Computed values

LiThAgAs2 (space group P3m1, #156) by DD-r²SCANH with spin-orbit coupling -> offset of the lowest direct gap above the band gap computed with DD-r²SCANH 0.47 eV
Cs2NaP3O9 (space group R3, #146) by DD-r²SCANH with spin-orbit coupling -> offset of the lowest direct gap above the band gap computed with DD-r²SCANH 0.18 eV
pyrite-type MgSe2 (space group Pa-3) by DD-r²SCANH with spin-orbit coupling -> offset of the lowest direct gap above the band gap computed with DD-r²SCANH 0.13 eV
NaTaS2 (space group P-6m2, #187) by DD-r²SCANH with spin-orbit coupling -> offset of the lowest direct gap above the band gap computed with DD-r²SCANH 0.83 eV
BaLa2WO7 (space group P21/c, #14) by DD-r²SCANH with spin-orbit coupling -> offset of the lowest direct gap above the band gap computed with DD-r²SCANH 0.02 eV
BaB2C2 (space group I4/mcm) by DD-r²SCANH with spin-orbit coupling -> offset of the lowest direct gap above the band gap computed with DD-r²SCANH 0.27 eV
Be4Te3Se (space group P-43m, #215) by DD-r²SCANH with spin-orbit coupling -> offset of the lowest direct gap above the band gap computed with DD-r²SCANH 0.00 eV
TlScO3 (space group R3c, #161) by DD-r²SCANH with spin-orbit coupling -> offset of the lowest direct gap above the band gap computed with DD-r²SCANH 0.00 eV